ordered Ba0.5Ca0.5MnO3 (P4/mmm, no. 123) was studied in PBE (remark: not the ground state), where its largest spin moment on one atom equals 2.677 μB.
Within r2SCAN, ordered Sn0.25Si0.75C (P-43m, no. 215) (uniaxial strain ∥ [111]: +1.6%) is found to have a hole mass (harmonic mean over directions) of 0.592 m_e, an energy relative to the unstrained cell of 4.126 meV/atom and a uniaxial stress, positive in tension of 7.075 GPa.
Within MACE-MPA-0+D3(BJ) (machine-learned potential), PbSiAs2 (R3m, no. 160) (-0.75% equibiaxial strain in (0001)) is found to have a lowest optical phonon at the zone centre (negative if imaginary) of -29.31 cm⁻¹.
A sheet of Mo2Se3S was studied in HSE03 (remark: doubtful), where its ionization potential equals 5.92 eV.
GeSc2Se2Te2 (I-4m2, no. 119) (-1.2% equibiaxial strain in (001)) was studied in TASK, where its mean electron effective mass equals 0.51 electron masses.
Within SevenNet-0 (machine-learned potential), BiTiBaNaO6 (F-43m, no. 216) is found to have a volume of 13.9 Å³ per atom.
Na4BaS2Br2 (P4/mmm) was studied in PBEsol (remark: doubtful), where its birefringence (extraordinary less ordinary index) equals 0.096 and its lowest optical phonon at the zone centre (negative if imaginary) equals 12.33 cm⁻¹.
SmCoGe (Pnma) was studied in PBE (remark: 4f levels left out), where its computed gap between filled and empty bands at the mesh's k-points, which can be wider than the band gap (0 if under 0.1 eV) equals 0.00 eV.